Calculated properties

Q: What does HLE17 give for a (100)-oriented orthorhombic B1 Ga2 N3 surface in Imm2 (film thickness 8.8 Å)?
A: The CBM depth below vacuum is 4.16 eV.

Task: estimate the HSE12 result for a (111) film of Cr2Pt6B (about 14 Å thick (on the ordered crystal's own axes)).
Answer: electronic density of states near the Fermi level (within about 0.2 eV) 0.349 states/eV per atom, spin polarisation of the electronic states near the Fermi level -13.63 % and maximum local spin moment 3.712 μ_B